Simulation summary

the Ca-Ti-Ir-Al compound CaTiIrAl (P4/nmm, tetragonal) (-1% equibiaxial strain in (110)) was studied in DFT-r2SCAN (remark: doubtful: the average over energy may be far from the value at the Fermi level itself, and can even change the other way), where its density of states within about 0.2 eV of the Fermi level equals 0.216 states/eV per atom. tantalum niobium germanide (Ta2NbGe2) (P4/mbm, tetragonal) was studied in DFT-r2SCAN, where its density of states within about 0.2 eV of the Fermi level equals 0.577 states/eV per atom. Within DFT-HSE06, W2SnTe4Se2 (P3m1, trigonal) is found to have a density of states within about 0.2 eV of the Fermi level of 0.069 states/eV per atom. the Pd-Ir-Ni compound Pd2Ir3Ni2 (R3m, rhombohedral) (lattice fixed to that of Pd2Co3Ni2) was studied in DFT-PBEsol, where its density of states within about 0.2 eV of the Fermi level equals 1.185 states/eV per atom. the Mg-Sn-Bi compound MgSnBi2 (P4/mmm, tetragonal) was studied in DFT (LDA) (remark: doubtful), where its density of states within about 0.2 eV of the Fermi level equals 0.516 states/eV per atom and its mean Fermi velocity equals 7.507 10⁵ m/s. the Nb-V-Rh compound NbV4Rh (F-43m, cubic) was studied in v2-sregTM, where its density of states within about 0.2 eV of the Fermi level equals 1.276 states/eV per atom. Within DFT-r2SCAN, NaCa2Ga4 (Immm) (-2.25% biaxial strain in the (100) plane, other dimensions held) is found to have a density of states within about 0.2 eV of the Fermi level of 0.373 states/eV per atom and a mean in-plane stress, positive in tension of -3.058 GPa. MgHf2N (R-3m) (started as R-3m) was studied in DFT-PBEsol, where its density of states within about 0.2 eV of the Fermi level equals 0.642 states/eV per atom and its mean Fermi velocity equals 3.431 10⁵ m/s. Nb (Im-3m) was studied in DFT-PBEsol, where its density of states within about 0.2 eV of the Fermi level equals 1.520 states/eV per atom and its mean Fermi velocity equals 5.637 10⁵ m/s. NiAs-type NbS (P63/mmc) (-1.5% uniaxial strain along [1-100]) was studied in DFT-PBEsol, where its density of states within about 0.2 eV of the Fermi level equals 0.653 states/eV per atom, its mean Fermi velocity equals 5.258 10⁵ m/s, its energy relative to the unstrained cell equals 1.769 meV/atom and its uniaxial stress, positive in tension equals -2.676 GPa. Within optB86b-vdW, MgZnLa2Ge2 (Immm) is found to have a density of states within about 0.2 eV of the Fermi level of 0.538 states/eV per atom. Within DFT-PBEsol, nickel indium telluride (Ni3In2Te2) (C2/m, monoclinic) (+1% equibiaxial strain in (100)) is found to have a density of states within about 0.2 eV of the Fermi level of 0.495 states/eV per atom, an energy relative to the unstrained cell of 1.337 meV/atom and a mean in-plane stress, positive in tension of 1.164 GPa. Within DFT-r2SCAN, Ir2Ni (P-3m1) (-1.5% biaxial strain in the (11-20) plane) is found to have a density of states within about 0.2 eV of the Fermi level of 1.123 states/eV per atom, a mean Fermi velocity of 4.473 10⁵ m/s, an energy relative to the unstrained cell of 12.30 meV/atom and a mean in-plane stress, positive in tension of -10.30 GPa. the Pt-Mn-Fe compound Pt4Mn3Fe (I4/mmm, tetragonal) was studied in r²SCAN-L (remark: not the ground state), where its density of states within about 0.2 eV of the Fermi level equals 0.574 states/eV per atom, its spin polarisation near the Fermi level equals -16.17 % and its largest spin moment on one atom equals 3.812 μB. magnesium zirconium iron germanide (MgZrFeGe2) (C2/m, monoclinic) was studied in DFT-PBEsol, where its density of states within about 0.2 eV of the Fermi level equals 0.678 states/eV per atom. Within DFT (LDA), PdIr2Si2 (P-3m1) is found to have a density of states within about 0.2 eV of the Fermi level of 0.547 states/eV per atom. the Ru-Rh-Al compound RuRh2Al3 (P-3m1, trigonal) (lattice fixed to that of RuNi2Al3) was studied in HISS, where its density of states within about 0.2 eV of the Fermi level equals 0.141 states/eV per atom. Within DFT-r2SCAN, the Sr-Zn-Ga-Sn compound Sr2Zn3Ga4Sn (P-4m2, tetragonal) is found to have a density of states within about 0.2 eV of the Fermi level of 0.324 states/eV per atom. Within DFT (LDA), molybdenum arsenide (Mo2As3) (C2/m, monoclinic) (+1.6% equibiaxial strain in (001)) is found to have a density of states within about 0.2 eV of the Fermi level of 0.440 states/eV per atom. the Ir-Pd-Cu compound Ir3PdCu2 (P4mm, tetragonal) was studied in DFT-r2SCAN, where its density of states within about 0.2 eV of the Fermi level equals 1.010 states/eV per atom. Within DFT (LDA), the Rh-Co-In-Al compound RhCoInAl (F-43m, cubic) is found to have a density of states within about 0.2 eV of the Fermi level of 0.624 states/eV per atom and a mean Fermi velocity of 3.303 10⁵ m/s. the Ru-Pd compound RuPd8 (I4/mmm, tetragonal) was studied in DFT-PBEsol (remark: doubtful: two programs disagree under PBEsol), where its density of states within about 0.2 eV of the Fermi level equals 1.558 states/eV per atom. bcc molybdenum (-2.4% [001] uniaxial strain) was studied in AM05, where its density of states within about 0.2 eV of the Fermi level equals 0.622 states/eV per atom, its mean Fermi velocity equals 8.068 10⁵ m/s, its energy relative to the unstrained cell equals 12.96 meV/atom and its uniaxial stress, positive in tension equals -10.87 GPa. Zr2Co3NiSi4 (P-4m2) was studied in PBEsol+SOC, where its density of states within about 0.2 eV of the Fermi level equals 0.666 states/eV per atom, its largest spin moment on one atom equals 0.375 μB and its largest orbital moment on one atom, in size equals 0.021 μB. SmSF (P4/nmm) (at 8 GPa) was studied in DFT-PBEsol, where its density of states within about 0.2 eV of the Fermi level equals 2.845 states/eV per atom, its spin polarisation near the Fermi level equals 99.47 % and its largest spin moment on one atom equals 5.089 μB. the Y-Ni-Zn compound Y3Ni4Zn2 (C2/m, monoclinic) was studied in AM05, where its density of states within about 0.2 eV of the Fermi level equals 0.588 states/eV per atom. Within LAK, Ti3Co2Au3 (P-62m) is found to have a density of states within about 0.2 eV of the Fermi level of 0.656 states/eV per atom. metallic rhodium (Im-3m, cubic) was studied in TPSS (remark: doubtful), where its density of states within about 0.2 eV of the Fermi level equals 1.741 states/eV per atom and its largest spin moment on one atom equals 0.619 μB. Within AM05, niobium tantalum carbide (Nb4TaC5) (I4/m, tetragonal) is found to have a density of states within about 0.2 eV of the Fermi level of 0.365 states/eV per atom. Within DFT (LDA), B3N (Cmmm) is found to have a density of states within about 0.2 eV of the Fermi level of 0.136 states/eV per atom. Hf2Pd3Si4 (P-3m1) was studied in AM05, where its density of states within about 0.2 eV of the Fermi level equals 0.459 states/eV per atom. Within r²SCAN+rVV10, nickel silver tin antimonide (Ni3AgSn2Sb) (Cm, monoclinic) (-1.5% equibiaxial strain in (100)) is found to have a density of states within about 0.2 eV of the Fermi level of 0.428 states/eV per atom, an energy relative to the unstrained cell of 4.115 meV/atom and a mean in-plane stress, positive in tension of -2.473 GPa.